First-principles data

Q: What does HSE06 + SOC give for holes in MgSnF4 [P-1]?
A: The Seebeck coefficient at 900 K and a carrier concentration of 1e+18 cm⁻³ is 725 uV/K, the Seebeck coefficient at 900 K and a carrier concentration of 1e+19 cm⁻³ is 526 uV/K, the Seebeck coefficient at 900 K and a carrier concentration of 1e+20 cm⁻³ is 328 uV/K and the Seebeck coefficient at 900 K and a carrier concentration of 1e+21 cm⁻³ is 136 uV/K.

Task: estimate the r²SCAN + SOC result for holes in BaAsS3 [P21/c].
Answer: Seebeck coefficient at 300 K and a carrier concentration of 1e+18 cm⁻³ 684 uV/K, Seebeck coefficient at 300 K and a carrier concentration of 1e+19 cm⁻³ 487 uV/K, Seebeck coefficient at 300 K and a carrier concentration of 1e+20 cm⁻³ 293 uV/K and Seebeck coefficient at 300 K and a carrier concentration of 1e+21 cm⁻³ 120 uV/K

Q: What does r²SCAN+rVV10 and r²SCAN give for the strontium indium phosphide Sr3InP3 [Pnma]?
A: The electron–LO-phonon coupling constant αe is 0.989, the Eb (electron polaron) is 30 meV, the e⁻ polaron eff. mass is 0.46 m_0, the Fröhlich α (holes) is 1.09, the polaron binding energy for holes is 34 meV and the polaron mass for holes is 0.59 m_0.

Task: estimate the HSE06 + SOC result for electron transport in AlAsS3 [C2/m].
Answer: maximum S²σ/τ at 300 K 19 ×10¹⁰ W/(m K² s), maximum S²σ/τ at 600 K 44 ×10¹⁰ W/(m K² s) and maximum S²σ/τ at 900 K 68 ×10¹⁰ W/(m K² s)